GGA-PBEsol gives NiZrF6 (Fm-3m) (+1.5% biaxial strain in the (001) plane) (remark: without LO-TO splitting) a maximum zone-center phonon frequency (no LO-TO splitting) of 637 cm-1.